DFT results

Q: What does ωB97X-D3(BJ) give for the precursor complex in the gas-phase ligand metathesis of TaH3Cl2 with BH3 giving TaH4Cl and BH2Cl (multiplicity = 1)?
A: The H-B Mayer bond order (extra bond between the reactants) is 0.61 and the Hirshfeld partial charge summed over the first reactant's atoms is 0.05 e.